Relaxed structures from a DFT study of SiC (P63mc); 6H polytype, in tension along [0001]

They can include metastable forms, forms that only their symmetry keeps from distorting, and reference structures, such as a clean host or a free molecule. Many lattices were held, and may come from another functional.

The crystal (SiC), relaxed in r2SCAN with its tensile strain held at 16.88% and its other strains free:
{"group": "P6_3mc", "cell": {"a": 3.066, "c": 17.651}, "sites": [["C", "2a", 0, 0, 0.128], ["C", "2b", "1/3", "2/3", 0.2942], ["C", "2b", "1/3", "2/3", 0.9608], ["Si", "2a", 0, 0, 0.4972], ["Si", "2b", "1/3", "2/3", 0.1641], ["Si", "2b", "1/3", "2/3", 0.8307]]}

The crystal (SiC), relaxed in r2SCAN with its tensile strain held at 15.66% and its other strains free:
{"group": "P6_3mc", "cell": {"a": 3.066, "c": 17.467}, "sites": [["C", "2a", 0, 0, 0.1272], ["C", "2b", "1/3", "2/3", 0.2936], ["C", "2b", "1/3", "2/3", 0.9601], ["Si", "2a", 0, 0, 0.4979], ["Si", "2b", "1/3", "2/3", 0.1648], ["Si", "2b", "1/3", "2/3", 0.8314]]}
